DFT results

At the ωB97M-V//PBE0-D3(BJ) level, the gas-phase reaction Al(N(CH3)2)2Br → Al(N(CH3)2)2 + Br (remark: not checked against measurements) shows a reaction enthalpy at 298 K of 443.6 kJ/mol.

At the PBE0-D3(BJ)//ωB97X-D3(BJ) level, gas-phase ligand exchange between TaF5 and Al(C2H5)3 to form Ta(C2H5)F4 and Al(C2H5)2F (remark: not checked against measurements) shows a reaction enthalpy at 298 K of -42.3 kJ/mol.

At the CCSD(T)//ωB97X-D3(BJ) level, the gas-phase abstraction WOF4 + H → WOF3 + HF (remark: the same calculation in ωB97M-V missed its lab check on transition metals' reaction enthalpies; strong spin-orbit coupling is left out) shows a reaction enthalpy at 298 K of -26.5 kJ/mol.

At the RPBE//PBE0-D3(BJ) level, the gas-phase reaction TaBr4 → TaBr3 + Br (remark: not checked against measurements; a ground state's spin is unsure) shows a reaction enthalpy at 298 K of 344.8 kJ/mol.